Computed values

formula; symmetry; method; formation energy [eV per atom]
Mg2NaKSi4O10F2; C2/m; GGA-PBEsol; -2.89